First-principles data

With r2SCAN ΔSCF on r2SCAN+rVV10 geometries, we obtain for a surface O atom (bonded to Si, and to Hf of the adsorbate; 0.2 Å above the adsorbate-free surface's top heavy atom) beside the adsorbed product of the step O-H* + Hf(MeCp)2Me(OMe) → O-Hf(MeCp)2(OMe)* + CH4 on α-cristobalite SiO2(101) with 4.9 single silanols per nm² (coverage 0.61 per nm²) (remark: its lab check passed, but had no case like this; the product may have lower forms) an O 1s binding energy (referenced to the vacuum level of the adsorbate-free surface, calibrated to one measured line) of 536.42 eV, an EB(O 1s) − EB(substrate O 1s) of -1.55 eV, an initial-state contribution to the O 1s core-level shift relative to the substrate peak of -0.79 eV and a ΔBE_final(O 1s) vs. substrate peak of -0.76 eV.
Calculations on an O atom (bonded to H and C; donating an H bond to O) of intact adsorbed acetic acid on amorphous HfO2 with a surface OH density of 6.7 nm⁻² (adsorbate coverage of 0.84 per nm²) with r2SCAN ΔSCF on r2SCAN+rVV10 geometries (remark: its lab check passed, but had no case like this; one small patch, and a learned potential made the glass) yield an O 1s binding energy (referenced to the vacuum level of the adsorbate-free surface, calibrated to one measured line) of 538.24 eV, an EB(O 1s) − EB(substrate O 1s) of 3.89 eV, an initial-state contribution to the O 1s core-level shift relative to the substrate peak of 2.51 eV and a ΔBE_final(O 1s) vs. substrate peak of 1.38 eV.
Calculations on the reaction O-H* + Mo(C6H6)2 → O-Mo(C6H6)(C6H6·H)* on hydroxylated m-ZrO2(-111), bridging OH coverage 4.5 nm⁻² (1.33 nm² surface unit cell) with HSE06-D3(BJ)//r2SCAN+rVV10 (remark: not checked against measurements; a structure isn't fully relaxed) yield a reaction energy to the adsorbed products, relative to the separated reactants of -0.21 eV.
Calculations on a copper atom occupying a carbon lattice site (Cu_{C}) in 4H-SiC (4H phase, Cu displaced from the quasi-cubic C site on relaxation, +3 charge state, without phonon-electron scattering, isotropic average) with HSE06 (partly with r2SCAN force constants) + T-matrix and Boltzmann transport (remark: the same calculation in r2SCAN missed its lab check on dopants that give free carriers; the defect's scattering is probably a little low; may not be converged in the phonon mesh; rough, as it's largely extrapolated to long waves; from a small supercell, whose images affect the defect strongly) yield a κ_lat(300 K) at a defect concentration of 1×10²¹ cm⁻³ of 48.6 W/(m K).
With PBEsol on HSE06 geometries, we obtain for a phosphorus atom occupying a silicon lattice site (P_{Si}) in beta-Si3N4 (P63/m) (q = -2, S = 1/2, approximately C1 symmetry) (remark: this charge is never the stable one) a total net spin on nitrogen atoms of 0.34 electrons, a total net spin on phosphorus atoms of 0.52 electrons and a total net spin on silicon atoms of 0.14 electrons.
With rev-vdW-DF2, we obtain for SiH3 on Ru(0001) a net atoms-in-molecules (AIM) charge of the adsorbate of 0.23 e, an adsorption-induced work function change at a coverage of one adsorbate per 1.02 nm² of -0.25 eV and a wavenumber of the stiffest harmonic adsorbate mode of 2140 cm^-1.
Calculations on fluorine at an interstitial site (F_{i}) in bixbyite In2O3 (Ia-3) (most stable configuration of each charge state) with HSE06 hybrid DFT (remark: not checked against measurements) yield a lowest eigenvalue of the elastic dipole tensor in charge state -1, with the Fermi level at the VBM (positive for lattice expansion) of 4.5 eV, a middle principal elastic dipole moment at charge -1, Fermi level at VBM (sign convention: positive expands the crystal) of 8.7 eV and a maximum eigenvalue of the elastic dipole tensor Pij for q = -1 and EF = E_VBM (positive = expansive) of 8.7 eV.
With LAK on r2SCAN geometries, we obtain for an O atom (bonded to 1 In and 2 Ga; 2.66 Å from the defect) at interstitial H (charge -1; as a hydroxyl; nearest metals Ga at 2.4 Å, In at 2.6 Å, Ga at 2.9 Å, Ga at 3.0 Å and Ga at 3.1 Å) in amorphous In-Ga oxide (In:Ga = 1:1) (remark: such values missed their lab check; a learned potential made the glass; metals trap two of the electrons, and in HSE06 such forms are almost never as stable as charge +1; includes a lasting rearrangement of the glass) a C_Q(¹⁷O) of 4.06 MHz.
With r2SCAN+rVV10//rev-vdW-DF2, we obtain for ZnF2 on Mo(110) (remark: the same calculation in rev-vdW-DF2 missed its lab check; an adsorbate has partly split; some starts fell apart, so it may be short-lived) an adsorption energy E_ads (negative = bound) of -3.01 eV and a formation energy with Zn(s), HF(g) and H2(g) as reference states of -2.42 eV.
With rev-vdW-DF2 with spin-orbit coupling, we obtain for a 4-layer stack of InSe in AbbA BccB CaaC AbbA stacking (sites lettered from the bottom, anions in capitals, doped by two symmetric gates, carriers at 300 K, atoms held fixed, steps are vacuum above minus below, each extrapolated to the plane midway between the outermost atoms) (remark: the same calculation in r2SCAN+rVV10 missed its lab check) a potential step at an n-type carrier density of 3×10¹³ cm⁻² of -34.1 mV.
With ωB97X-D3(BJ), we obtain for a reaction intermediate of Ni(CH2CHCH2)2 + Al(CH3)3 → Ni(CH2CHCH2)(CH3) + Al(CH2CHCH2)(CH3)2 (ligand exchange, gas phase) (spin multiplicity 1, containing both the breaking and the forming bonds) a d(Al–C) for the bond formed by the reaction of 2.05 Å and a Mayer bond order of the Al–C bond formed in the reaction of 0.85.
Calculations on the transition state of the gas-phase silylation Co(CH2CHCH2)(CO)3 + Si2H6 → Co(SiH3)(CO)3 + SiH3CH2CHCH2 (singlet path) with ωB97X-D3(BJ) yield an imaginary frequency magnitude of 272 cm^-1, a Co···Si separation in the additional bonding contact between the reactants of 2.42 Å, a Mayer bond order for the additional inter-reactant Co-Si bond of 0.46, a C···Si separation in the additional bonding contact between the reactants of 2.61 Å, a Mayer bond order for the additional inter-reactant C-Si bond of 0.14 and a net Hirshfeld charge on the first reactant moiety of 0.03 e.
With r2SCAN+rVV10, we obtain for phenylphosphonic acid adsorbed on bare tungsten(110) (1.13 nm² surface unit cell) an E_ads of the molecule (negative = bound) of -4.45 eV.
Calculations on an In atom (bonded to 6 O; 3.80 Å from the defect) at an O vacancy holding one H (charge -1; as H on metal; the missing O was bonded to 3 In and 1 Ga; nearest metals Ga at 1.9 Å, In at 2.6 Å, In at 2.7 Å, In at 3.1 Å and Ga at 3.2 Å) in low-density non-crystalline InGaZnO4 (mass density 5.53 g/cm³) with r2SCAN meta-GGA (remark: such values missed their lab check, which had only other elements; a learned potential made the glass; metals trap two of the electrons, and in HSE06 such forms are almost never as stable as charge +1; includes a lasting rearrangement of the glass) yield a quadrupole coupling constant C_Q of ¹¹⁵In of 185 MHz and a quadrupolar asymmetry of 0.30.
With PBE0-D3(BJ)//ωB97X-D3(BJ), we obtain for gas-phase negative ion formation via e⁻ + MoSCl2 → MoSCl + Cl⁻ (remark: not checked against measurements) a thermochemical onset at 0 K of 0.59 eV.
With r2SCAN+SOC, we obtain for La4RuCd (F-43m) (structure optimized with r2SCAN) a ρ₀λ product (constant mean free path approximation) of 41.4 ×10⁻¹⁶ Ω m².
Calculations on the gold-carbon pair (Au_{Si}–C_{Si}) in Si (charge +1, Cs but nearly C3v symmetry, local vibrational mode: the highest of 2, mainly a stretch of Si-C) with r2SCAN meta-GGA yield a mode frequency (harmonic) of 659 cm^-1, an ω_harm (64-site cell, 1 k-point) of 686 cm^-1, a harmonic LVM frequency (defect carbon as ¹³C instead of ¹²C) of 638 cm^-1 and a harmonic wavenumber for ²⁸Si → ³⁰Si substitution at a site 1.93 Å from the C atom of the defect of 655 cm^-1.
Calculations on hydrogen interstitial defect in amorphous In-Ga-Zn oxide of metal composition In:Ga:Zn = 1:3:6 (charge -1, hydroxyl O bonded to In at 2.06 and 2.18 Å, next O at 1.6 Å from H) with r2SCAN meta-GGA (remark: a learned potential made the glass; this method's wavenumbers just missed their lab check) yield a harmonic O-H stretching frequency of 2986 cm^-1, an O–H bond length of 1.000 Å and a Bader atomic charge of H of 0.62 e.
Calculations on Y2Pd2In (P4/mbm) (r2SCAN structure) with PBEsol + Boltzmann transport with a constant mean free path (remark: not checked against measurements) yield a [ρ(B) − ρ(0)]/ρ(0) (orbital, B ⊥ J, mean of three axes, Bλ = 100 T nm) of 3.5 %, a [ρ(B) − ρ(0)]/ρ(0) (orbital, B ⊥ J, mean of three axes, Bλ = 1000 T nm) of 77 %, a longitudinal orbital MR ratio [ρ(B) − ρ(0)]/ρ(0) at Bℓ = 100 T nm, three-axis mean of 0.83 % and a longitudinal orbital MR ratio [ρ(B) − ρ(0)]/ρ(0) at Bℓ = 1000 T nm, three-axis mean of 11 %.
With r2SCAN meta-GGA, we obtain for a ruthenium atom occupying an aluminum lattice site (Ru_{Al}) in Al3Zr (I4/mmm) (Al 4d site, D0_23 structure) (remark: not checked against measurements) a relative formation energy of Ru (most stable site = 0) under extreme Al-rich conditions, at which a native defect forms at no energy cost of 1.72 eV, a relative formation energy of Ru (most stable site = 0) under extreme Zr-rich conditions, at which a native defect forms at no energy cost of 0.00 eV and a formation energy above that of the most favorable Ru site, for chemical potentials at the middle of their allowed range of 0.00 eV.
With PBEsol (partly with r2SCAN force constants) + T-matrix and Boltzmann transport, we obtain for a platinum atom occupying a magnesium lattice site (Pt_{Mg}) in MgO (1×10^20 uncharged defects per cm³, each with 2 unpaired electrons) (remark: the same calculation in r2SCAN missed its lab check; leaves out scattering by the defect's spin or reorientation) an average phonon-defect scattering rate at 2 THz due to the mass difference only of 14 ns⁻¹, an average phonon-defect scattering rate at 3 THz due to the mass difference only of 600 ns⁻¹, an average phonon-defect scattering rate at 4 THz due to the mass difference only of 150 ns⁻¹, an average phonon-defect scattering rate at 6 THz due to the mass difference only of 44 ns⁻¹, an average phonon-defect scattering rate at 8 THz due to the mass difference only of 25 ns⁻¹ and an average phonon-defect scattering rate at 12 THz due to the mass difference only of 20 ns⁻¹.
With r2SCAN on HSE06 geometries, we obtain for As on N's site next to a vacancy of Ga in wurtzite GaN (P63mc) (charge -2, spin 1/2, about Cs symmetry, nucleus: Ga with 3 N at 1.95 to 1.97 Å and 1 As at 2.36 Å, 2.36 Å from the atom with the most spin, mean of 2 alike) a ⁶⁹Ga quadrupolar coupling constant CQ of 12.6 MHz and a Voronoi atomic spin population ρ of 0.046 electrons.
With ωB97X-D3(BJ) (ωB97X-V for some structures), we obtain for the gas-phase oxidative addition Ru(cymene) + NH3 → RuH(cymene)(NH2) (cymene: p-cymene) a triplet-path activation entropy from the free reactants (298 K, 1 bar) of -143.6 J/(mol K) and a change in zero-point energy on going from the free reactants to the triplet transition state of -4.8 kJ/mol.
Calculations on monoclinic (P21/c) ZrO2 with Ce on 12.5% of the cation sites (stress-free, one quasi-random Zr28Ce4O64 cell) with r2SCAN meta-GGA yield an average low-frequency dielectric constant at constant strain of 21.8, a minimum principal static dielectric constant (clamped, constant strain) of 18.8, an intermediate principal static dielectric constant at constant strain of 22.3 and a maximum principal static dielectric constant, strain-clamped of 24.3.
Calculations on an O vacancy (charge +1; the missing O was bonded to 2 In and 2 Ga; nearest metals Ga at 1.7 Å, In at 2.0 Å, In at 2.4 Å, Ga at 2.5 Å and Ga at 3.4 Å) in amorphous InGaO_x (In/Ga = 1/2) with HSE06 hybrid DFT (remark: not checked against measurements; a learned potential made the glass) yield an energy relative to the average of the two neighboring charge states (positive if this form is never stable) of 0.45 eV.
With r2SCAN+rVV10, we obtain for Zn on B's site in h-BN (P63/mmc) (remark: the spin is unsure) a number of unpaired electrons in the +1 charge state of 2, a number of unpaired electrons in the 0 charge state of 1 and a number of unpaired electrons in the -1 charge state of 0.0.
Calculations on one added water molecule (whole or as two hydroxyls) in amorphous In-Ga-Zn oxide (In:Ga:Zn = 2:1:2) (charge 0, as two hydroxyls, with O bonded to In at 2.10 Å, In at 2.12 Å, and O bonded to Zn at 2.06 Å, Zn at 2.16 Å, In at 2.32 Å) with r2SCAN meta-GGA (remark: a learned potential made the glass) yield an ω_max of the defect (harmonic, host fixed) of 3534 cm^-1 and a ⟨q_Bader⟩ of those O atoms of -1.27 e.
With ωB97M-V/SMD//B3LYP-D4, we obtain for the fourth transition state in the aqueous cleavage of the Si-N bond of Si(NHSiH3)3-NH2 (a cluster model of silicon nitride) by NH2O⁻ (3 further explicit waters, etchant at 1 mol/L, associative path; at this point: Si-N breaks) a Wiberg index of the scissile Si–N bond to the leaving group of 0.12, an intrinsic atomic orbital (IAO) charge on the Si center of 1.69 e and an IAO atomic charge on the departing N atom of -0.83 e.
Calculations on gaseous ReO2 (name: rhenium dioxide) with binary-encounter-Bethe (BEB) theory on Hartree-Fock orbitals with an ωB97M-V threshold (remark: not checked against measurements; Hartree-Fock's electronic state may differ from DFT's) yield a maximum total electron-impact ionization cross section of 6.78 Å² and an electron kinetic energy at the ionisation cross-section peak (E_peak) of 91 eV.
With r2SCAN meta-GGA, we obtain for SiGe (F-43m) with Bi on 3.7% of the Ge sites (8.7×10²⁰ cm⁻³) (ordered alloy, periodic array of neutral dopants, at the undoped r2SCAN lattice) (remark: not checked against measurements) a difference in Fermi level depth in the conduction band (with SOC minus without, undoped host, rigid bands, equal electron count) of 0.000 eV.
With r2SCAN+rVV10 on r2SCAN geometries, we obtain for an extra Co atom in hydrogenated amorphous silicon carbonitride (SiCN:H) with 39% H (mean over cells' lowest sites) (remark: not checked against measurements; the glass is a bond-switching model) an E(+/2+) - E_VBM of 0.17 eV, an E(0/+) - E_VBM of 1.63 eV and an E(-/0) - E_VBM of 2.40 eV.
Calculations on the dissociation of gaseous CH2F⁺ into CH2 and F⁺ with ωB97M-V//ωB97X-D3(BJ) (remark: not checked against measurements) yield an energy change on dissociation at 0 K of 13.65 eV.